DFT results

ZnO / GGA-PBEsol / highest longitudinal piezoelectric stress constant: 1.27 C/m2 / highest longitudinal piezoelectric charge constant: 12.0 pC/N / maximum longitudinal piezoelectric voltage coefficient: 100.4 mV m/N / largest shear piezoelectric strain constant: 17.1 pC/N / hydrostatic piezoelectric coefficient dh: 0.1 pC/N / max. k_t²: 7.1 %